crystal	space group	system	theory	remark	length of the most stretched Al–Al bond at 14% biaxial strain [Å]	length of the most stretched Al–Al bond at 16% biaxial strain [Å]	length of the most stretched Al–Al bond at 18% biaxial strain [Å]	length of the most stretched Al–Al bond at 20% biaxial strain [Å]	length of the most stretched Al–Al bond at 22% biaxial strain [Å]	length of the most stretched Al–Al bond at 24% biaxial strain [Å]
NbAl3	I4/mmm	D022 structure, in biaxial tension in (110), equal strains in the plane, free along its normal	r2SCAN	past the first instability in r2SCAN	3.089	3.143	3.197	3.252	3.306	3.360